Computed values

Q: What does scalar-relativistic Hartree-Fock give for an isolated pair of neutral Ga and Mo atoms (lowest electronic state found, relative to the separate atoms) (remark: not checked against measurements)?
A: The two-body interaction energy at 0.3 Å separation is 8283.1 eV, the two-body interaction energy at 0.35 Å separation is 5584.5 eV, the two-body interaction energy at 0.4 Å separation is 3862.2 eV, the two-body interaction energy at 0.45 Å separation is 2766.1 eV, the two-body interaction energy at 0.5 Å separation is 2045.6 eV and the two-body interaction energy at 0.6 Å separation is 1084.9 eV.

Task: estimate the scalar-relativistic CCSD(T) result for the Se + La system (two neutral atoms in free space) (pair energy minus the sum of the isolated-atom energies, lowest state found) (remark: not checked against measurements).
Answer: two-body interaction energy at 0.4 Å separation 5180.2 eV, two-body interaction energy at 0.45 Å separation 3659.7 eV, two-body interaction energy at 0.5 Å separation 2678.6 eV, two-body interaction energy at 0.6 Å separation 1540.7 eV, two-body interaction energy at 0.8 Å separation 556.5 eV and two-body interaction energy at 0.9 Å separation 350.3 eV

Q: What does scalar-relativistic Hartree-Fock give for an isolated pair of neutral Li and Ru atoms (lowest electronic state found, relative to the separate atoms) (remark: not checked against measurements)?
A: The two-body interaction energy at 0.1 Å separation is 8973.9 eV, the two-body interaction energy at 0.125 Å separation is 6184.8 eV, the two-body interaction energy at 0.15 Å separation is 4475.4 eV, the two-body interaction energy at 0.2 Å separation is 2622.3 eV, the two-body interaction energy at 0.25 Å separation is 1705.6 eV and the two-body interaction energy at 0.3 Å separation is 1163.8 eV.

Q: What does scalar-relativistic Hartree-Fock give for the Mg + Ba system (two neutral atoms in free space) (pair energy minus the sum of the isolated-atom energies, lowest state found) (remark: not checked against measurements)?
A: The two-body interaction energy at 0.5 Å separation is 1255.6 eV, the two-body interaction energy at 0.6 Å separation is 750.4 eV, the two-body interaction energy at 0.7 Å separation is 461.8 eV, the two-body interaction energy at 0.8 Å separation is 288.4 eV, the two-body interaction energy at 0.9 Å separation is 188.0 eV and the two-body interaction energy at 1 Å separation is 128.9 eV.

Task: estimate the scalar-relativistic CCSD(T) result for the Mo + Ag system (two neutral atoms in free space) (pair energy minus the sum of the isolated-atom energies, lowest state found) (remark: not checked against measurements).
Answer: two-body interaction energy at 0.4 Å separation 5476.6 eV, two-body interaction energy at 0.5 Å separation 2849.1 eV, two-body interaction energy at 0.6 Å separation 1634.5 eV, two-body interaction energy at 0.7 Å separation 963.1 eV, two-body interaction energy at 0.8 Å separation 562.0 eV and two-body interaction energy at 0.9 Å separation 334.9 eV

Q: What does scalar-relativistic PBE0 give for the Re + Hg system (two neutral atoms in free space) (pair energy minus the sum of the isolated-atom energies, lowest state found) (remark: not checked against measurements; lacks spin-orbit coupling, which matters here)?
A: The two-body interaction energy at 1.2 Å separation is 135.5 eV, the two-body interaction energy at 1.3 Å separation is 89.02 eV, the two-body interaction energy at 1.4 Å separation is 59.48 eV, the two-body interaction energy at 1.5 Å separation is 40.39 eV, the two-body interaction energy at 1.6 Å separation is 27.46 eV and the two-body interaction energy at 1.8 Å separation is 12.67 eV.

Task: estimate the scalar-relativistic Hartree-Fock result for the Mo + Tl system (two neutral atoms in free space) (pair energy minus the sum of the isolated-atom energies, lowest state found) (remark: not checked against measurements; lacks spin-orbit coupling, which matters here).
Answer: two-body interaction energy at 1.1 Å separation 187.9 eV, two-body interaction energy at 1.2 Å separation 126.1 eV, two-body interaction energy at 1.3 Å separation 86.91 eV, two-body interaction energy at 1.4 Å separation 60.73 eV, two-body interaction energy at 1.5 Å separation 42.20 eV and two-body interaction energy at 1.6 Å separation 29.52 eV

Q: What does scalar-relativistic PBE0 give for the In + Xe system (two neutral atoms in free space) (pair energy minus the sum of the isolated-atom energies, lowest state found) (remark: not checked against measurements)?
A: The two-body interaction energy at 1.4 Å separation is 62.60 eV, the two-body interaction energy at 1.5 Å separation is 44.06 eV, the two-body interaction energy at 1.6 Å separation is 31.31 eV, the two-body interaction energy at 1.8 Å separation is 16.06 eV, the two-body interaction energy at 2 Å separation is 8.335 eV and the two-body interaction energy at 2.2 Å separation is 4.346 eV.